the gas-phase reaction Ta(iBu)Cl4 → TaHCl4 + Me2C=CH2 by transition-state theory on PBE0-D3(BJ) (remark: not checked against measurements; the saddle lies below the separated products) => log10 of the high-pressure rate constant in s⁻¹ (200 °C) 2.9, log10 of the high-pressure rate constant in s⁻¹ (300 °C) 4.6, log10 of the high-pressure rate constant in s⁻¹ (400 °C) 5.9